Compound, Symmetry, Case, Functional, Remark, Ionization energy [eV], experiment
trigonal GeSSe, "P3m1, #156", "free-standing 2D crystal, number of layers: 2", r2SCAN, doubtful, 6.32, -
beta-silicon nitride, -, "(0001) facet, film thickness 7.3 Å", SCAN, -, 6.03, -
trigonal ordered Cd₀.₅Zn₀.₅S, "P3m1, #156", "(112̄0) facet, film thickness 7.9 Å", LDA, -, 6.33, -
monoclinic ordered Sn₀.₅Ge₀.₅S₂, "P2/m, #10", "free-standing 2D crystal, number of layers: 3", PBE+D3, -, 6.45, -
CuPt-ordered Ga₀.₅Al₀.₅As, "R3m, #160", "(112̄0) facet, film thickness 16.0 Å", HSE06@PBE, -, 5.49, -
orthorhombic Ta₂O₅ (tantalum pentoxide), "Pmmn, #59", "(010) facet, film thickness 6.6 Å", PBE, -, 5.61, -
trigonal K₂PtSi₂, "P3̄m1, #164", "(112̄0) facet, film thickness 11.5 Å", SCAN, -, 3.50, -
O₅S₃W₄, -, "neutral V_O center (site 3 of 4) in a sheet, 36 atoms/cell", r2SCAN, doubtful, 5.30, -
Zn3SSeTe, Cm, "(010) surface, 6.1 Å film", PBE+D3(BJ), -, 5.62, -
InSb (indium antimonide), -, "(110) facet, film thickness 6.9 Å", revPBE, -, 4.37, "ionisation energy = 4.77 eV (single crystal, (110) face, photoelectric threshold)"
GaSe, -, sheet, revPBE, -, 5.67, -
galena (PbS), Fm-3m, "(001) surface, 17.7 Å film", PBE, -, 4.47, PbS (Fm-3m): ionisation energy = 5 eV (photoemission threshold)
monoclinic BiBr₃ (bismuth bromide), "C2/m, #12", "free-standing 2D crystal, 1 monolayer", rev-vdW-DF2, -, 7.34, -
tetragonal InN₄ScY₂, "I4̄m2, #119", "(100) facet, film thickness 9.6 Å", PBE0+D3(BJ), -, 4.50, -
KLuS2, R-3m, "(11-20) surface, 4.0 Å film", PBE, -, 5.36, -
antifluorite sodium sulfide, "Fm3̄m, #225", "(111) facet, film thickness 7.5 Å", LAK, -, 4.30, -
trigonal GeS₄Se₄Sn₃, "P3m1, #156", "free-standing 2D crystal, number of layers: 2", PBE+D3(BJ), doubtful, 6.24, -
geikielite (magnesium titanate), "R3̄, #148", "(0001) facet, film thickness 13.9 Å", r2SCAN, -, 6.01, -
monoclinic BaSe₂ (barium diselenide), "C2/c, #15", "(010) facet, film thickness 12.0 Å", HSE06@PBE, -, 4.61, -
orthorhombic barium chloride, "Pnma, #62", "(010) facet, film thickness 9.4 Å", r2SCAN, -, 7.01, -
Al2GaP2As, P3m1, "(11-20) surface, 7.9 Å film", PBE0@PBE, -, 6.24, -
2H-SiC, P63mc, "(10-10) surface, 21.4 Å film, hydrogen-capped", HSE06@PBE, -, 5.50, -
trigonal AsGaIn₂N₂, "P3m1, #156", "(112̄0) facet, film thickness 3.6 Å", PBEsol, -, 5.30, -
tetragonal GaIn₂Sb₃, "I4̄m2, #119", "(100) facet, film thickness 4.6 Å", PBE, -, 4.77, -